Computed values

We ran r2SCAN on Cs3NaZn2Sn2 in Pm and found that its shortest Zn–Sn distance is 2.58 Å, its shortest Na–Sn distance is 3.50 Å, its shortest Cs–Sn distance is 3.70 Å, its shortest Cs–Cs distance is 3.90 Å and its shortest Cs–Zn distance is 3.93 Å.